First-principles data

| Compound | Symmetry | Method | Remark | Alloy formation enthalpy from the Imm2 parent compounds MgHg4S2Se3 and BeHg4S2Se3 [meV/atom] |
|---|---|---|---|---|
| monoclinic MgBeHg8S4Se6 | No. 5 | GGA-PBEsol | doubtful: it relaxed to a cell whose proportions differ from the given one's by over 8% | -9.401 |